Computed values

At the PET-OMat-S (machine-learned potential) level, orthorhombic V2Ir5Mn (Amm2, orthorhombic) shows a lowest optical phonon frequency at Γ (imaginary shown as negative) of 87.28 1/cm.
At the rVV10 level, monoclinic C8H7NO2 (P21, monoclinic) (P = 0.5 GPa) shows a lowest optical phonon frequency at Γ (imaginary shown as negative) of 48.62 1/cm.
According to PET-OMat-S (machine-learned potential), tetragonal CoPt4Zn (P4/mmm, tetragonal) has a lowest optical phonon frequency at Γ (imaginary shown as negative) of 56.20 1/cm.
At the MACE-MPA-0 (machine-learned potential) level, LaRh2P (Cmmm) shows a lowest optical phonon frequency at Γ (imaginary shown as negative) of 70.38 1/cm.
According to DFT-LDA, rhombohedral BaMgF2 (R-3m, rhombohedral) has a lowest optical phonon frequency at Γ (imaginary shown as negative) of 78.34 1/cm.
At the PET-OMAD-S (machine-learned potential) level, monoclinic Cd4Mg2SeTe5 (Cm, monoclinic) shows a lowest optical phonon frequency at Γ (imaginary shown as negative) of 28.71 1/cm.
At the rigid-ion Morse (force field) level, ZrGeO4 (I-4m2) (remark: doubtful: it relaxed to a cell whose proportions differ from the given one's by over 8%) shows a lowest optical phonon frequency at Γ (imaginary shown as negative) of 162.8 1/cm.
According to vdW-DF-C09, hexagonal CsNbS2 (P-6m2, hexagonal) has a lowest optical phonon frequency at Γ (imaginary shown as negative) of 77.95 1/cm.
At the PET-OMAD-S (machine-learned potential) level, tetragonal Zr3Sb4 (I4/mmm, tetragonal) shows a lowest optical phonon frequency at Γ (imaginary shown as negative) of 70.75 1/cm.
According to HSE06 hybrid DFT, TaPt2Ni (I4/mmm) has a lowest optical phonon frequency at Γ (imaginary shown as negative) of 119.4 1/cm.
According to DFT (PBEsol), rhombohedral BiCuO2 (R-3m, rhombohedral) has a lowest optical phonon frequency at Γ (imaginary shown as negative) of 54.51 1/cm.
According to rev-vdW-DF2, rhombohedral Pb2SBr2 (R-3m, rhombohedral) has a lowest optical phonon frequency at Γ (imaginary shown as negative) of 39.96 1/cm.
At the MACE-MPA-0 (machine-learned potential) level, Ba3Ti2O7 (Imm2) shows a lowest optical phonon frequency at Γ (imaginary shown as negative) of -149.1 1/cm.
According to PET-MAD-S 1.6 (machine-learned potential), hexagonal YPdHg (P-62m, hexagonal) has a lowest optical phonon frequency at Γ (imaginary shown as negative) of 59.41 1/cm.
According to PET-OMat-S (machine-learned potential), tetragonal SrAgTeBr (P4/nmm, tetragonal) has a lowest optical phonon frequency at Γ (imaginary shown as negative) of 25.05 1/cm.
According to PET-OMat-S (machine-learned potential), orthorhombic Ga4AlInN6 (Cmmm, orthorhombic) (ε_[001] = -1.6%, uniaxial) has a lowest optical phonon frequency at Γ (imaginary shown as negative) of -78.70 1/cm.
At the PET-OMat-S (machine-learned potential) level, monoclinic Li2BaGeS3Se (Cm, monoclinic) shows a lowest optical phonon frequency at Γ (imaginary shown as negative) of 76.82 1/cm.
According to rVV10, monoclinic C7H4F2Se (P21/m, monoclinic) has a lowest optical phonon frequency at Γ (imaginary shown as negative) of 22.77 1/cm.
According to HSE06 hybrid DFT, trigonal ordered Sr0.25Ba0.75Au (P3m1, trigonal) has a lowest optical phonon frequency at Γ (imaginary shown as negative) of 11.02 1/cm.
At the PET-OMAD-S (machine-learned potential) level, BaPd2 (P6/mmm) shows a lowest optical phonon frequency at Γ (imaginary shown as negative) of 71.55 1/cm.
At the PET-MAD-S 1.6 (machine-learned potential) level, monoclinic Fr4Mg2TeSe3 (Cm, monoclinic) shows a lowest optical phonon frequency at Γ (imaginary shown as negative) of 30.44 1/cm.
At the PET-OMat-S (machine-learned potential) level, tetragonal Ta2Co2Al (P4/mbm, tetragonal) shows a lowest optical phonon frequency at Γ (imaginary shown as negative) of 63.64 1/cm.
According to SevenNet-l3i5 (machine-learned potential), trigonal FeNi2Co9N3 (P-3m1, trigonal) has a lowest optical phonon frequency at Γ (imaginary shown as negative) of -112.3 1/cm.
According to SevenNet-l3i5 (machine-learned potential), trigonal SnMn3STe3 (P3m1, trigonal) has a lowest optical phonon frequency at Γ (imaginary shown as negative) of 13.84 1/cm.